Calculated properties

[r²SCAN] amorphous Ga-Zn-O with Ga:Zn = 1:1, Ga atom (bonded to 4 O; to 5 O without the defect; 2.02 Å from the defect) at an O vacancy (charge +2; the missing O was bonded to 2 Ga and 2 Zn; nearest metals Ga at 1.8 Å, Ga at 2.0 Å, Zn at 2.1 Å, Zn at 2.6 Å and Zn at 3.4 Å) (remark: not checked against measurements; a learned potential made the glass; without the cell's charged background, about 0.2 eV higher per unit of positive charge; with the core hole its sign may differ): ΔEB(Ga 1s, initial state) with respect to the pristine-film Ga average = 0.33 eV, ΔEB(Ga 1s, initial state) with respect to the same site in the defect-free cell = 0.47 eV
[PBEsol on r2SCAN geometries] Al (Fm-3m, #225), silicon diffusing by the vacancy mechanism, substituting for Al, as a complex with a vacant Al site (remark: the same calculation in r2SCAN missed its lab check on differences between solutes): intrinsic diffusion activation energy (equilibrium vacancies) = 1.22 eV, Q at fixed vacancy concentration = 0.53 eV
[PBEsol on HSE06 geometries] m-HfO2, carbon-for-oxygen substitution next to an yttrium-for-hafnium substitution, charge 0, spin 1/2, on the O site with 3 Hf at a mean 2.08 Å, about C1 symmetry, nucleus: Hf with 7 O at 2.04 to 2.24 Å, 3.15 Å from the atom with the most spin (remark: the isotropic part lacks core polarization): ¹⁷⁷Hf isotropic hyperfine parameter a_iso = 27.1 MHz, dipolar ¹⁷⁷Hf hyperfine coupling constant T (A∥ = a_iso + 2T) = 1.93 MHz
[r2SCAN on r2SCAN+rVV10 geometries] R3m γ-InSe with 3.12% Cl_Se (Cl concentration 5.3×10²⁰ cm⁻³), layered bulk, periodic neutral impurities, site with 3 In neighbors in the layer's upper half (z), cell held at the host r2SCAN+rVV10 lattice, SOC neglected (remark: not checked against measurements): carrier group velocity at the Fermi surface divided by that of the pristine host band, corrected for the array's zone folding = 0.94, unfolded-band spectral weight at kF = 95 %, site-projected band weight on Cl (Fermi surface) = 2.8 %, projected weight of the undoped band on the atom to be replaced, at the Fermi surface = 1.1 %
[LC-ωPBE-D3(BJ)/SMD//B3LYP-D4] NH3-aided breaking of the Si-Si bond by H2O under aqueous conditions in silicon modeled as the cluster SiH(SiH3)(OH)-SiH3, 3 additional explicit H₂O, etchant at 1 mol L⁻¹, associative reaction path (remark: this method missed its lab check): Gibbs free energy change from the separated reactants to the product complex at 25 °C = -62.4 kJ/mol
[rev-vdW-DF2] CHOH adsorbed on Ru(0001) precovered with 1.9 chd per nm², 1.59 nm² cell, chd: 1,3-cyclohexadiene (remark: this method missed its lab check on clean surfaces; an adsorbed state may be short-lived; the clean surface's cell may differ in width): shift in adsorption energy vs. the clean surface (positive if weaker) = 0.10 eV
[optB86b-vdW on r2SCAN geometries] molybdenum nitride MoN (Pnma, #62), bismuth diffusing by the vacancy mechanism, replacing molybdenum, paired with a molybdenum vacancy, with b < c < a (remark: the same calculation in r2SCAN missed its lab check; the perfect host can distort, which makes this less sure; a structure wasn't relaxed in its final electronic state): Q at fixed vacancy concentration = 2.01 eV
[rev-vdW-DF2] ZrSSe-on-SnS2 bilayer, AbC AbC stacked, with the ZrSSe layer ordered S-Zr-Se upward, stacking order: bottom → top, anions: uppercase, in-plane lattices: strained to match (remark: not checked against measurements): change in electrostatic potential from the bottom vacuum to the top vacuum = 43.5 mV, interlayer shear phonon frequency with the layers treated as rigid = 19.3 cm⁻¹, rigid-layer breathing mode frequency = 35.2 cm⁻¹
[transition-state theory with Eckart tunneling on PBE0-D3(BJ)//ωB97X-D3(BJ) (ωB97X-V for some structures)] gas-phase conversion of NiCl2 to Ni(SiCl3)Cl via silylation by SiHCl3 with release of HCl (remark: not checked against measurements; needs a change of spin, so may be far slower; another path, which needs no crossing of spins, may set the rate): log10 of the high-pressure-limit rate constant (cm³ molecule⁻¹ s⁻¹) for the singlet pathway at 100 °C = -25.3, log10 of the high-pressure-limit rate constant (cm³ molecule⁻¹ s⁻¹) for the singlet pathway at 200 °C = -22.8, log10 of the high-pressure-limit rate constant (cm³ molecule⁻¹ s⁻¹) for the singlet pathway at 300 °C = -21.1, log10 of the high-pressure-limit rate constant (cm³ molecule⁻¹ s⁻¹) for the singlet pathway at 400 °C = -19.9
[r²SCAN] beta-Si3N4 (P63/m), Mg on Si's site next to Si on N's site, charge -1, C1 symmetry, local vibrational mode: the highest of 6, mostly of atoms other than the defect's Mg (remark: the structure may be metastable in r2SCAN): ν_harm(¹⁵N) − ν_harm(¹⁴N) for substitution of one N at a distance of 1.94 Å from the defect Mg = -27.5 cm⁻¹
[LAK on r2SCAN geometries] amorphous In-Zn oxide (In:Zn = 1:1), O atom (bonded to 1 In and 3 Zn; 3.59 Å from the defect) at interstitial H (charge +1; as a hydroxyl; nearest metals Zn at 2.5 Å, Zn at 2.5 Å, In at 2.7 Å, In at 3.0 Å and In at 3.0 Å) (remark: such values missed their lab check; a learned potential made the glass): ¹⁷O quadrupole coupling C_Q (eQV_zz/h) = 2.14 MHz
[HSE] gallium nitride GaN, iron-for-gallium substitution next to a germanium-for-gallium substitution, spin-2 center in the 0 charge state, symmetry close to C1: integrated spin density summed over all Fe sites = 3.64 electrons, integrated spin density summed over all Ga sites = 0.07 electrons, integrated spin density summed over all Ge sites = 0.00 electrons, integrated spin density summed over all N sites = 0.28 electrons
[G0W0@ωB97X-D3(BJ)//ωB97X-D3(BJ)] gaseous Ti(NEt2)4, name: tetrakis(diethylamido)titanium (remark: not checked against measurements): binding energy of the occupied level numbered 25 from the HOMO, degenerate sets counted once = 26.7 eV
[HISS] near-interface Ga_As in the pseudomorphic Al0.25Ga0.75As/GaAs(001) heterostructure, 0.9 Å inside the GaAs layer from interface no. 1, 4-fold Ga coordination (remark: one site in one model; one charge is only metastable; not converged with the cell's size; the same calculation in HSE06 missed its lab check): (+2/+1) charge transition level above the VBM of GaAs = -0.20 eV
[r2SCAN+rVV10 on rev-vdW-DF2 geometries] pristine Au(111), ordered monolayer of the carboxylic acid C7HF5O2 (R-COOH → RCOO* + ½ H2, R = pentafluorophenyl) (remark: not checked against measurements; without the herringbone reconstruction; a small difference, which magnifies errors): differential reaction energy per molecule from 2.75 to 3.43 molecules/nm² (negative = favorable) = -0.9 eV, differential reaction energy per molecule from 3.43 to 3.92 molecules/nm² (negative = favorable) = -1.1 eV
[RPBE] diffusion of the pair of substitutional F and a vacancy on N sites in bulk rock-salt TiN (remark: not checked against measurements): barrier to migration = 2.62 eV
[HSE06 on r2SCAN geometries] amorphous In-Ga oxide (In:Ga = 1:2), In atom (neighbours O at 2.06, 2.09, 2.09, 2.18, 2.40 and 2.53 Å; nearest metal Ga at 2.95 Å; 2.69 Å from the defect) at interstitial H (charge +1; as a hydroxyl; nearest metals Ga at 2.5 Å, In at 2.6 Å, Ga at 2.6 Å, In at 2.7 Å and In at 2.9 Å) (remark: such values missed their lab check, which had only other elements; a learned potential made the glass): quadrupole coupling constant C_Q of ¹¹⁵In = 445 MHz, η (EFG) = 0.28
[DD-PBE0 on HSE06 geometries] tetragonal SrTiO3 (I4/mcm), Cd on Ti's site, charge -1, spin 1/2, about C1 symmetry, nucleus: O with 2 Ti at 1.89 to 2.06 Å and 2 Sr at 2.72 to 2.74 Å, 2.69 Å from the atom with the most spin (remark: this charge is never the stable one; some of the distortion may be the host's own): isotropic ¹⁷O hyperfine constant A_iso = -8.01 MHz, anisotropic ¹⁷O hyperfine coupling constant b (A∥ = a + 2b) = -8.76 MHz, atomic spin population (Voronoi partitioning) = 0.052 electrons
[rev-vdW-DF2//r2SCAN+rVV10] (101) surface of α-cristobalite SiO2 with 4.9 Q³ silanols per nm², reaction O-AsCl2* + H2O → O-AsCl(OH)* + HCl (co-reactant's ligand exchange; following O-H* + AsCl3 → O-AsCl2* + HCl; the grafted As is bonded to one O of the surface), 1.63 nm² supercell (remark: r2SCAN+rVV10 missed its lab check on barriers; a higher saddle may lie on the way): activation energy from the adsorbed state = 0.97 eV, E(TS) − E(separated reactants) = 0.22 eV, reverse activation barrier Ea,r with respect to the adsorbed products = 0.28 eV, maximum rise in energy from any state to a later one on the full reaction and desorption profile = 1.03 eV
[optB88-vdW//rev-vdW-DF2] the reaction Ni(Me-amd)2* → Ni(Me-amd)* + Me-amd* on Al/Ni-terminated NiAl(110) precovered with 5.5 C2H5 per nm², 1.64 nm² cell, Me-amd: N,N'-dimethylacetamidinate (remark: the same calculation in rev-vdW-DF2 missed its lab check on clean surfaces' barriers; the barrier may be far too high, as the path may not begin at the reactant's lowest pose; counts from the reactant's rearranged layer; the top may be too high, as its layer is in a higher form than the reactant's; the search may have missed a lower arrangement of the layer; the barrier may be far too high, as the top wasn't joined to the reactant; getting through the layer probably has a higher barrier; no saddle, as the path falls straight to the products): energy of the highest point on the proposed path relative to the gas-phase reactant = 0.09 eV
[r2SCAN ΔSCF on r2SCAN+rVV10 geometries] clean (110)-oriented In0.5Ga0.5As surface, surface As atom (bonded to H, 2 Ga and In; 0.6 Å below the adsorbate-free surface's top heavy atom) beside reacted HBr (split into Br (on In) and H (on As)), coverage 0.69 × 10¹⁴ cm⁻² (remark: its lab check passed, but had no case like this; the alloy is an ordered stand-in; its calibration, in a metal, may not carry over; other products may be lower): EB(As 3d5/2) (adsorbate-free surface E_vac = 0, calibrated to one experimental line) = 46.21 eV
[binary-encounter-Bethe (BEB) theory on G0W0 levels//ωB97X-D3(BJ)] gaseous OsOCl3, name: trichlorooxoosmium (remark: not checked against measurements): total electron-impact ionization cross section at 70 eV = 16.7 Å², total electron-impact ionization cross section at 100 eV = 16.2 Å², total electron-impact ionization cross section at 200 eV = 12.9 Å², total electron-impact ionization cross section at 500 eV = 7.59 Å², total electron-impact ionization cross section at 1000 eV = 4.61 Å²
[HSE06 ΔSCF] orthorhombic Hf0.5Zr0.5O2(100) film on an amorphous SiO2 substrate, added Al atom (bonded to 4 O at 1.74 to 1.84 Å; 1.2 Å into the orthorhombic Hf0.5Zr0.5O2 from the interface) at an O vacancy with 2 Al in place of Hf and Zr beside it (charge -2; 1.0 Å into the orthorhombic Hf0.5Zr0.5O2 from the interface) in a stack (remark: atoms' shifts narrowly missed their lab check; one small model of the interface; the alloy is an ordered stand-in): core-level Al 2p binding energy (from the valence band maximum of orthorhombic Hf0.5Zr0.5O2, calibrated to one measured line) = 70.94 eV
[rev-vdW-DF2 on r2SCAN+rVV10 geometries] glassy Zr2Al2O7, reaction Al-O + H2 → Al-H + H-O of one molecule with one Al-O bond, one site chosen for a low-lying TS, bond length 1.81 Å, attacked Al neighbors: 5 O, leaving O neighbors: 1 Al + 2 Zr, angles to the bond: 101°, 125° (remark: barely checked against measurements; a learned potential made the glass; other bonds change too; probably about 0.2 eV too low, to judge by coupled cluster on molecules; the search is unsure in glasses with a metal; the attacked bond doesn't fully break): transition-state energy relative to the gas-phase molecule and pristine glass = 1.42 eV, Ea (from the molecule's lowest state next to the bond) = 0.77 eV
[ωB97X-D3(BJ)] the product complex of the gas-phase silylation Pt(acac)2 + SiH2Cl2 → Pt(SiHCl2)(acac) + Hacac, singlet; Hacac: acetylacetone (enol), acac: acetylacetonate: d(H–O) for the bond formed by the reaction = 0.99 Å, Mayer bond order (MBO) of the H–O bond created during the reaction = 0.80
[RPBE] W on Pt(111)-supported pseudomorphic bilayer Ag (one adatom) (remark: the same calculation in r2SCAN+rVV10 missed its lab check on metal adatoms; the added element's arrangement is assumed): adatom adsorption energy E_ads (gas-phase atom as zero, negative if bound) = -1.910 eV
[binary-encounter-Bethe (BEB) theory on G0W0 levels//ωB97X-D3(BJ)] gaseous ZnEt, name: ethylzinc (remark: not checked against measurements): total electron-impact ionization cross section at 50 eV = 9.32 Å², total electron-impact ionization cross section at 70 eV = 9.77 Å², total electron-impact ionization cross section at 100 eV = 9.54 Å², total electron-impact ionization cross section at 200 eV = 7.84 Å², total electron-impact ionization cross section at 500 eV = 4.93 Å², total electron-impact ionization cross section at 1000 eV = 3.13 Å²
[HSE] magnesium zinc selenide MgZn3Se4 (P-43m, #215), platinum-for-magnesium substitution, ordered phase of the alloy (remark: spin-orbit coupling matters here, and is left out; less sure for a partly filled d or f shell; the host's gap may be too narrow): charge-state transition level (0/+) referenced to the VBM = 0.81 eV, charge-state transition level (0/+) under the CBM = 1.83 eV, charge-state transition level (-/0) referenced to the VBM = 1.78 eV, charge-state transition level (-/0) under the CBM = 0.86 eV
[transition-state theory on r2SCAN+rVV10] bare Ni(111), reaction CoCp(CO)2 → Co(C5H5)(CO)* + CO* (dissociative adsorption), 0.83 nm² cell (remark: this method missed its lab check on barriers): log10 k (s⁻¹) for barrier crossing from the adsorbed state, 100 °C = 11.1, log10 k (s⁻¹) for barrier crossing from the adsorbed state, 200 °C = 11.5, log10 k (s⁻¹) for barrier crossing from the adsorbed state, 300 °C = 11.7, log10 k (s⁻¹) for barrier crossing from the adsorbed state, 400 °C = 11.9
[r²SCAN] Ga dangling bond (backed by three N) with added NH2 near the interface of HfO2 on GaN(0001), distance from interface 1 0.7 Å, within GaN, (0001) Ga-face in contact with HfO2 (remark: one site in one model; the site was built around H, so may be tight; a lower structure may be missing; the passivant also bonds to other atoms; its depth differs with its charge; not checked against measurements): E_pass with N2 and H2 molecules, EF at midgap of GaN, negative means exothermic = -1.76 eV, defect passivation reaction energy from NH3 evolving 1/2 H2, exothermic negative, EF at midgap of GaN = -0.77 eV
[PBEsol + defect scattering theory] hafnium silicide HfSi (Pnma, #62), interstitial carbon next to a hafnium monovacancy (remark: not checked against measurements; only the initial slope, as a whole at.% may add far less; spin-orbit coupling would change it; another form may be the real one): Δρ0,avg/c in the dilute limit = 128 μΩ cm per at.%
[r2SCAN + T-matrix and Boltzmann transport] wurtzite ZnO (P63mc), Ag on Zn's site, charge -1, no free-carrier scattering, 1e20 defects/cm³, averaged over directions (remark: this method missed its lab check on dopants that give free carriers; the defect's scattering is probably a little low; rough, as an atom is too loosely held to be harmonic): phonon thermal conductivity at 300 K with defect-induced force-constant changes but no mass difference = 27.9 W/m·K